Calculated properties

CsPbPO4 in Pnma, at 300 K | r2SCAN | median group speed of heat-carrying modes in the direction of poorest heat conduction: 1.1 km/s | median heat-carrier lifetime in the least thermally conductive direction: 5.8 ps
orthorhombic YO(NO3) in Pcca, at a temperature of 300 K | r2SCAN+rVV10 | median group speed of heat-carrying modes in the direction of poorest heat conduction: 1.5 km/s | median heat-carrier lifetime in the least thermally conductive direction: 5.3 ps
triclinic Se2S in P1, at a temperature of 300 K | r2SCAN+rVV10 | κ-weighted median phonon speed: 1.2 km/s
V2O5 in Cc, at 300 K | r2SCAN | median group speed of heat-carrying modes in the direction of poorest heat conduction: 1.4 km/s
orthorhombic SrGaH5 in Pnma, at a temperature of 300 K | r2SCAN | median group speed of heat-carrying modes in the direction of poorest heat conduction: 1.3 km/s | median heat-carrier lifetime in the least thermally conductive direction: 5.4 ps
monoclinic Sr(H2PO2)2 in C2/c, at a temperature of 300 K | r2SCAN+rVV10 | median phonon group velocity (heat-carrying modes, κ_max direction): 2.3 km/s | τ_median of heat carriers along the axis of largest κ: 7.0 ps
monoclinic MnPO4·H2O in C2/c, at a temperature of 300 K | r2SCAN+U | median phonon group velocity (heat-carrying modes, κ_max direction): 2.5 km/s | τ_median of heat carriers along the axis of largest κ: 5.5 ps
RbPbPS4 in P212121, at 300 K | r2SCAN+rVV10 | κ-weighted median phonon speed: 1.4 km/s